First-principles data

| compound | symmetry | theory | mean high-frequency relative permittivity | orientationally averaged refractive index in the long-wavelength limit | optical anisotropy Δn (n_e − n_o) |
|---|---|---|---|---|---|
| Al₂ScLuO₆ | R3 | DFT-PBEsol | 4.194 | 2.048 | -0.056 |